DFT results

## TiNb4S4 in R-3m
DFT (r2SCAN) results
density: 6.39 g/cm3
formation energy ΔE_cp relative to the most competing phases: 81 meV atom⁻¹
cohesive energy: 5.76 eV per atom
total DOS at the Fermi energy: 0.68 per eV per atom

## In2MoO6 in P321
DFT (r2SCAN) results
density: 6.37 g/cm3
formation energy ΔE_cp relative to the most competing phases: 53 meV atom⁻¹
cohesive energy: 4.97 eV per atom

## Ni2PdPt6 in P-31m
DFT (r2SCAN) results
density: 17.74 g/cm3
formation energy ΔE_cp relative to the most competing phases: 10 meV atom⁻¹
cohesive energy: 5.37 eV per atom
total DOS at the Fermi energy: 0.76 per eV per atom

## Sr3Co8Si4 in I4/mmm
DFT (r2SCAN) results
density: 5.10 g/cm3
formation energy ΔE_cp relative to the most competing phases: 29 meV atom⁻¹
cohesive energy: 4.42 eV per atom
total DOS at the Fermi energy: 0.36 per eV per atom

## SiB3 in Imma
DFT (r2SCAN) results
density: 2.47 g/cm3
formation energy ΔE_cp relative to the most competing phases: -43 meV atom⁻¹
cohesive energy: 5.85 eV per atom
experiment: density = 2.52 g/cm³ (orthorhombic)

## Mg3Sc10N12 in R3
DFT (r2SCAN) results
density: 3.89 g/cm3
formation energy ΔE_cp relative to the most competing phases: 92 meV atom⁻¹
cohesive energy: 5.95 eV per atom

## Ti2BiO in P21/m
r2SCAN+rVV10 results
density: 7.93 g/cm3
formation energy ΔE_cp relative to the most competing phases: 176 meV atom⁻¹
cohesive energy: 5.20 eV per atom
total DOS at the Fermi energy: 0.60 per eV per atom

## NiMnO3 in C2/m
r2SCAN+U results
density: 5.19 g/cm3
formation energy ΔE_cp relative to the most competing phases: 80 meV atom⁻¹

## Ba6ZrTi4TaN12 in P21/m
DFT (r2SCAN) results
density: 6.11 g/cm3
formation energy ΔE_cp relative to the most competing phases: 26 meV atom⁻¹
cohesive energy: 5.74 eV per atom
total DOS at the Fermi energy: 0.15 per eV per atom

## X2-Lu2SiO5
DFT (r2SCAN) results
density: 7.42 g/cm3
formation energy ΔE_cp relative to the most competing phases: -10 meV atom⁻¹
cohesive energy: 7.06 eV per atom
experiment: density = 7.4 g/cm³ (Ce-activated scintillator)

## CaCu15ZnGa15Te32 in P1
HSEsol results
density: 5.91 g/cm3
formation energy ΔE_cp relative to the most competing phases: 22 meV atom⁻¹

## Ni7CoOSe15 in P1
DFT (r2SCAN) results
density: 6.41 g/cm3
formation energy ΔE_cp relative to the most competing phases: 79 meV atom⁻¹
cohesive energy: 3.57 eV per atom

## KMo2(PO4)3 in P212121
r2SCAN+U results
density: 3.43 g/cm3
formation energy ΔE_cp relative to the most competing phases: 14 meV atom⁻¹

## W13PbAs2 in P4/mmm
DFT (r2SCAN) results
density: 16.82 g/cm3
formation energy ΔE_cp relative to the most competing phases: 66 meV atom⁻¹
cohesive energy: 6.98 eV per atom
total DOS at the Fermi energy: 0.47 per eV per atom

## RhPt2 in P-3m1
r2SCAN+rVV10 results
density: 18.53 g/cm3
formation energy ΔE_cp relative to the most competing phases: 17 meV atom⁻¹
cohesive energy: 6.03 eV per atom
total DOS at the Fermi energy: 1.27 per eV per atom

## Pd2PtSb3 in P6322
DFT (r2SCAN) results
density: 10.34 g/cm3
formation energy ΔE_cp relative to the most competing phases: 55 meV atom⁻¹
cohesive energy: 4.02 eV per atom
total DOS at the Fermi energy: 0.45 per eV per atom

## Co3Rh4Ge in I4/mmm, ISPIN = 1
DFT (r2SCAN) results
density: 11.08 g/cm3
cohesive energy: 4.88 eV per atom
total DOS at the Fermi energy: 1.373 per eV per atom

## RbV7O16 in P1
DFT (r2SCAN) results
density: 3.40 g/cm3
formation energy ΔE_cp relative to the most competing phases: 53 meV atom⁻¹
cohesive energy: 5.82 eV per atom
total DOS at the Fermi energy: 0.23 per eV per atom

## chalcopyrite ZnSnP2 in I-42d
r2SCAN+rVV10 results
density: 4.57 g/cm3
formation energy ΔE_cp relative to the most competing phases: -31 meV atom⁻¹
cohesive energy: 3.32 eV per atom
experiment: density = 4.52 g/cm³ (chalcopyrite, 298 K, X-ray)

## GdRu2Si in Cmcm
DFT (r2SCAN) results
density: 8.94 g/cm3
formation energy ΔE_cp relative to the most competing phases: 40 meV atom⁻¹
cohesive energy: 5.96 eV per atom
total DOS at the Fermi energy: 0.48 per eV per atom

## SrMgGe in P4/nmm
DFT (r2SCAN) results
density: 3.91 g/cm3
formation energy ΔE_cp relative to the most competing phases: -88 meV atom⁻¹
cohesive energy: 3.10 eV per atom
total DOS at the Fermi energy: 0.02 per eV per atom

## tetradymite-type Sb2Te2Se
optB86b-vdW results
density: 6.22 g/cm3
formation energy ΔE_cp relative to the most competing phases: -10 meV atom⁻¹

## NaMgPd3Pt3AlSi3 in Cm
DFT (r2SCAN) results
density: 8.86 g/cm3
formation energy ΔE_cp relative to the most competing phases: 84 meV atom⁻¹
cohesive energy: 4.85 eV per atom
total DOS at the Fermi energy: 0.31 per eV per atom

## Ti2NS2 in R-3m
DFT (r2SCAN) results
density: 3.82 g/cm3
formation energy ΔE_cp relative to the most competing phases: 79 meV atom⁻¹
cohesive energy: 5.61 eV per atom
total DOS at the Fermi energy: 0.29 per eV per atom